Computed values

According to PBEsol, SnGeSi2O8 (No. 6) (biaxially strained by -1.5% in the (100) plane) has a volume of 9.2 Å³/atom.

At the HSE06@PBE level, ZnAl2P2I2 (No. 5) (biaxially strained by +2% in the (001) plane) shows a theoretical smallest direct gap of 2.154 eV.

According to PET-MAD-S 1.6+D3(BJ) (machine-learned potential), Al3GaB2N6 (No. 1) has an energy of formation of -1.27 eV/atom.

At the PBE level, RuCo2Si6 (No. 164) (+1.5% [0001] uniaxial strain) shows a density of states within about 0.2 eV of the Fermi level of 0.347 states/eV per atom.